CsNaZnBr4 in P21/m was studied in r2SCAN+rVV10, where its quadrupole coupling size (Na) equals 1.59 MHz, its highest NQR line (Na) equals 0.802 MHz, its field gradient Vzz (Zn) equals -1.07 ×10²¹ V/m², its field gradient's asymmetry (Zn) equals 0.69, its quadrupole coupling size (Zn) equals 3.15 MHz and its highest NQR line (Zn) equals 0.876 MHz.
Within r²SCAN, tetragonal Cu2CrSiS4 in No. 121 is found to have an electrons per atom (filled shells, Cu 3d) of 9.7, a band centre from the valence band top (filled shells, Cu 3d) of -2.20 eV, an electrons per atom (filled shells, Cr 3d) of 4.7, a band centre from the valence band top (filled shells, Cr 3d) of -1.91 eV, an electrons per atom (filled shells, Si 3p) of 2.2 and an electrons per atom (filled shells, S 3p) of 4.8.